Simulation summary

crystal; space group; system; method; remark; result
Be₂Si₂AsP₃; Pm; -; rSCAN; -; calculated band gap 0.22 eV
Cs4SSe; R-3m; -; r2SCAN meta-GGA; -; average volume per atom 47.8 Å³/atom
In₃ScSi₄O₁₄; R3̄m; -; GGA-PBEsol; -; bulk modulus 248 GPa
(110)-oriented WNbTaSi₆ surface; Fmm2; t_film = 8.0 Å; r2SCAN+D3(BJ)-ATM; -; specific surface energy 2.66 J m⁻²
(101)-oriented Hg₂SiTe₄ surface; I4̄2m; t_film = 5.6 Å; PET-MAD-S 1.6 (machine-learned potential); -; specific surface energy 0.12 J m⁻²
RbScTe2; R3m; S substituting for Te (site 2 of 2), 1 in 14; r2SCAN meta-GGA; -; "calculated max. energy gap near EF 1.297 eV; calculated occupied-unoccupied gap 1.297 eV"
Pb₂BaC₂O₆F₂; R3̄m; two-dimensional (2D) nanosheet, 1L; GGA-PBEsol; -; electron affinity (EA) 1.31 eV
FeNi4; I4/m; -; GGA-PBEsol; -; bulk modulus 224 GPa
GaCuTe₂; P3m1; -; GGA-PBEsol; -; "N(E) within ~0.2 eV of EF 0.238 states/eV per atom; average vF 3.337 10⁵ m/s"
Sb₂SeTe₂; P1̄; two-dimensional (2D) nanosheet, 1L; LAK; doubtful: it includes the strain energy of another functional's geometry; formation energy per atom -0.04 eV atom⁻¹
(112̄0)-oriented AlMoTiC surface; P6₃mc; t_film = 4.5 Å; HSE06 hybrid DFT; doubtful: it includes the strain energy of another functional's geometry; specific surface energy 2.69 J m⁻²
AuMg₃; P31m; Ni substitutional on Au (NiAu), 1 of 18 replaced; r2SCAN meta-GGA; doubtful: it includes the strain energy of another functional's geometry; substitution energy 1.51 eV
PtCo₈Ni₂; C2/m; -; r2SCAN meta-GGA; -; average volume per atom 11.2 Å³/atom
Hf2CuAs4; P-4m2; -; r2SCAN meta-GGA; -; "unit-cell parameter a 3.742 Å; cell length c 9.112 Å"
Tl2Se3; P-1; -; HSE06 hybrid DFT; -; "calculated max. energy gap near EF 1.060 eV; calculated occupied-unoccupied gap 1.060 eV"
Pd₄YP₂; C2/m; -; r2SCAN meta-GGA; -; "unit-cell parameter a 4.114 Å; unit-cell parameter b 13.10 Å; cell length c 4.150 Å"